DFT results

SnSTe (space group P63mc), +2% uniaxial deformation along [1-100] by r2SCAN+D3(BJ) → density of states within about 0.2 eV of the Fermi level 0.177 states/eV per atom, energy relative to the unstrained cell 1.814 meV/atom, uniaxial stress, positive in tension 1.199 GPa
Au3Cu (space group P4/mmm) by DFT (LDA) → density of states within about 0.2 eV of the Fermi level 0.274 states/eV per atom
Ga4PAs2Sb (space group R3m) by DFT-PBEsol → volume 23.4 Å³/atom
scheelite-type ZrGeO4 by DFT-PBEsol → lowest optical phonon at the zone centre (negative if imaginary) 159.3 cm⁻¹, mean electronic relative permittivity 4.973, long-wavelength refractive index (mean over directions) 2.230, birefringence (extraordinary less ordinary index) -0.064